orthorhombic ZrPdGe [Pnma], r2SCAN structure, axes b < a < c / HSE (remark: its Fermi surface is small, so slight doping could change this greatly) / average Fermi velocity: 3.95 ×10⁵ m/s
orthorhombic RhSn$_{2}$ [Cmce], r2SCAN structure, axes b < c < a / r2SCAN + SOC / average Fermi velocity: 6.42 ×10⁵ m/s
hexagonal CaZnSn [P6$_{3}$mc], r2SCAN structure / LAK / average Fermi velocity: 5.96 ×10⁵ m/s
MgNiGe [Pnma], r2SCAN structure, axes b < a < c / LAK / average Fermi velocity: 6.04 ×10⁵ m/s